- Ca4Pt (P2/m): HSE06 (remark: without LO-TO splitting) highest zone-center phonon frequency 198 cm-1
- NbGaBr6 (R-3): PET-MAD-S 1.6 (machine-learned potential) (remark: without LO-TO splitting) highest zone-center phonon frequency 208 cm-1
- Rb2CdF2Cl2 (I4/mmm), pressurized to 6 GPa: vdW-DF3-opt2 (remark: without LO-TO splitting) highest zone-center phonon frequency 427 cm-1
- InGa5As5Sb (P3m1): PBEsol (remark: without LO-TO splitting) highest zone-center phonon frequency 260 cm-1